Simulation summary

We ran r²SCAN+rVV10 on Al2NbVTe6 in P1, no. 1 and found that its maximum atomic magnetic moment μ_max is 2.29 Bohr magnetons, its spontaneous magnetization is 0.00 T and its energetic preference for ferromagnetism over the lowest-lying alternative ordering is -16 meV per magnetic atom.

We ran HSE06 hybrid DFT on AgCO2F2 in P21/c and found that its calculated minimum vertical gap between the valence and conduction bands is 2.79 eV.

When ScHfMn2Be2 in Imm2 (no spin) is calculated with r2SCAN meta-GGA, the V/N is 13.1 A^3/atom.

We ran r2SCAN meta-GGA on magnesium metasilicate in Pnma, no. 62 and found that its formation energy per atom is -3.02 eV/atom. Measurements on MgSiO3 (enstatite, Pbca) find a formation enthalpy of -1545.6 kJ/mol (298.15 K).

We ran DFT (PBEsol) on ZrV4As2 in P42/mnm, no. 136 and found that its formation energy per atom is -0.53 eV/atom.

When La3Ru2In3 in C2/m, no. 12 is calculated with r2SCAN meta-GGA, the V/N is 25.8 A^3/atom.

We ran r²SCAN+rVV10 on CuAuGeSe3 in Iba2, no. 45 and found that its D_calc is 6.54 g cm⁻³, its formation energy with respect to competing phases is 48 meV per atom and its E_coh per atom is 3.55 eV/atom.

We ran r2SCAN meta-GGA on AuIn3As2Te2 in P-42m and found that its D_calc is 6.23 g cm⁻³, its formation energy with respect to competing phases is 9 meV per atom and its E_coh per atom is 2.97 eV/atom.